{"formula": "Ge2Si", "sg": "Pmn21", "case": "-3% uniaxial strain along [001]", "xc": "DFT (LDA)", "remark": "doubtful", "strain energy Es [meV atom⁻¹]": 6.268}
{"formula": "Mo3WS8", "sg": "Imm2", "case": "+1.5% uniaxial strain along [001], other dimensions held", "xc": "MACE-MPA-0+D3(BJ) (machine-learned potential)", "strain energy Es [meV atom⁻¹]": 3.489, "σ (uniaxial, tension positive) [GPa]": 4.115}
{"formula": "ZrNbMoN3", "sg": "P21/m", "case": "+2% uniaxial strain along [001]", "xc": "MACE-MPA-0 (machine-learned potential)", "remark": "doubtful: it relaxed to a cell whose proportions differ from the given one's by over 8%", "strain energy Es [meV atom⁻¹]": 4.214, "σ (uniaxial, tension positive) [GPa]": 6.071}
{"formula": "Ag3CuNi2Sn2", "sg": "Pm", "case": "uniaxially strained by +2% along [001]", "xc": "DFT-r2SCAN", "strain energy Es [meV atom⁻¹]": 1.690, "σ (uniaxial, tension positive) [GPa]": 1.706}
{"formula": "wurtzite cadmium sulphide", "case": "+4.5% [0001]/[1-100] shear strain", "xc": "CHGNet 0.3.0 (machine-learned potential)", "strain energy Es [meV atom⁻¹]": 1.230, "τ [GPa]": 0.400}
{"formula": "BaSrTiZrO6", "sg": "F-43m", "case": "-2.4% biaxial strain in the (001) plane", "xc": "CHGNet 0.3.0 (machine-learned potential)", "strain energy Es [meV atom⁻¹]": 15.44, "average in-plane normal stress (+ tensile, − compressive) [GPa]": -7.909}
{"formula": "Fe4Co2PtNi", "sg": "C2/m", "case": "-1% equibiaxial strain in (001)", "xc": "EAM (force field)", "strain energy Es [meV atom⁻¹]": 2.335, "average in-plane normal stress (+ tensile, − compressive) [GPa]": -3.340}
{"formula": "elpasolite cesium sodium indium chloride", "case": "-0.8% equibiaxial strain in (001)", "xc": "optB88-vdW", "strain energy Es [meV atom⁻¹]": 0.632, "average in-plane normal stress (+ tensile, − compressive) [GPa]": -0.445}
{"formula": "CdZnO2", "sg": "P-4m2", "case": "+1% biaxial strain in the (100) plane, other dimensions held", "xc": "DFT-PBE", "strain energy Es [meV atom⁻¹]": 1.964, "average in-plane normal stress (+ tensile, − compressive) [GPa]": 2.360}
{"formula": "Sc2InGa3N6", "sg": "Pm", "case": "+0.75% biaxial strain in the (010) plane", "xc": "PET-OMat-S (machine-learned potential)", "strain energy Es [meV atom⁻¹]": 1.534, "average in-plane normal stress (+ tensile, − compressive) [GPa]": 2.978}
{"formula": "In4Al2P3As3", "sg": "Pmm2", "case": "-2% equibiaxial strain in (001)", "xc": "DFT-PBE", "strain energy Es [meV atom⁻¹]": 5.894, "average in-plane normal stress (+ tensile, − compressive) [GPa]": -1.879}
{"formula": "Zr3N2O3", "sg": "Cmcm", "case": "uniaxially strained by +1% along [001]", "xc": "DFT-PBEsol", "strain energy Es [meV atom⁻¹]": 1.053, "σ (uniaxial, tension positive) [GPa]": 2.466}